gaseous AsH2(NiPr2), name: (diisopropylamino)arsine | binary-encounter-Bethe (BEB) theory on Hartree-Fock orbitals with an ωB97M-V threshold (remark: not checked against measurements) | total electron-impact ionization cross section at 8 eV 0.0213 Å² | total electron-impact ionization cross section at 10 eV 0.459 Å² | total electron-impact ionization cross section at 12 eV 1.19 Å² | total electron-impact ionization cross section at 15 eV 3.10 Å² | total electron-impact ionization cross section at 20 eV 8.06 Å² | total electron-impact ionization cross section at 30 eV 15.4 Å²
gaseous Ag(allyl), name: (allyl)silver | binary-encounter-Bethe (BEB) theory on G0W0 levels//ωB97X-D3(BJ) (remark: not checked against measurements) | total electron-impact ionization cross section at 8 eV 0.139 Å² | total electron-impact ionization cross section at 10 eV 0.700 Å² | total electron-impact ionization cross section at 12 eV 1.42 Å² | total electron-impact ionization cross section at 15 eV 3.31 Å² | total electron-impact ionization cross section at 20 eV 6.51 Å² | total electron-impact ionization cross section at 30 eV 10.8 Å²
gaseous ZrCp(NMe2)2, name: (cyclopentadienyl)bis(dimethylamido)zirconium | binary-encounter-Bethe (BEB) theory on G0W0 levels//ωB97X-D3(BJ) (remark: not checked against measurements) | total electron-impact ionization cross section at 8 eV 0.768 Å² | total electron-impact ionization cross section at 10 eV 2.41 Å² | total electron-impact ionization cross section at 12 eV 4.45 Å² | total electron-impact ionization cross section at 15 eV 8.29 Å² | total electron-impact ionization cross section at 20 eV 16.0 Å² | total electron-impact ionization cross section at 30 eV 26.6 Å²
gaseous Hf(OiPr), name: isopropoxohafnium | binary-encounter-Bethe (BEB) theory on Hartree-Fock orbitals with an ωB97M-V threshold (remark: not checked against measurements; its ionization threshold is unsure) | total electron-impact ionization cross section at 8 eV 1.38 Å² | total electron-impact ionization cross section at 10 eV 2.91 Å² | total electron-impact ionization cross section at 12 eV 4.08 Å² | total electron-impact ionization cross section at 15 eV 5.77 Å²
gaseous Ir(PH3), name: (phosphine)iridium | binary-encounter-Bethe (BEB) theory on G0W0 levels//ωB97X-D3(BJ) (remark: not checked against measurements) | total electron-impact ionization cross section at 8 eV 0.205 Å² | total electron-impact ionization cross section at 10 eV 1.72 Å² | total electron-impact ionization cross section at 12 eV 3.24 Å² | total electron-impact ionization cross section at 15 eV 5.40 Å² | total electron-impact ionization cross section at 20 eV 8.58 Å² | total electron-impact ionization cross section at 30 eV 12.2 Å²
gaseous SiCl(NH3), name: amminechlorosilicon | binary-encounter-Bethe (BEB) theory on G0W0 levels//ωB97X-D3(BJ) (remark: not checked against measurements) | total electron-impact ionization cross section at 8 eV 0.488 Å² | total electron-impact ionization cross section at 10 eV 1.15 Å² | total electron-impact ionization cross section at 12 eV 2.14 Å² | total electron-impact ionization cross section at 15 eV 3.94 Å² | total electron-impact ionization cross section at 20 eV 6.41 Å² | total electron-impact ionization cross section at 30 eV 9.51 Å²
gaseous Si(OMe)3, name: trimethoxosilicon | binary-encounter-Bethe (BEB) theory on G0W0 levels//ωB97X-D3(BJ) (remark: not checked against measurements) | total electron-impact ionization cross section at 8 eV 0.00362 Å² | total electron-impact ionization cross section at 10 eV 0.221 Å² | total electron-impact ionization cross section at 12 eV 0.592 Å² | total electron-impact ionization cross section at 15 eV 2.05 Å² | total electron-impact ionization cross section at 20 eV 5.52 Å² | total electron-impact ionization cross section at 30 eV 11.0 Å²
gaseous W(C6H6)(CO)2, name: (benzene)dicarbonyltungsten | binary-encounter-Bethe (BEB) theory on Hartree-Fock orbitals with an ωB97M-V threshold (remark: not checked against measurements) | total electron-impact ionization cross section at 8 eV 0.680 Å²